At the r²SCAN level, LiCu2Ga (space group No. 225) shows a cell volume per atom of 12.3 Å3/atom.

According to BEEF-vdW, Ca4N (space group No. 164) has a cell volume per atom of 31.0 Å3/atom.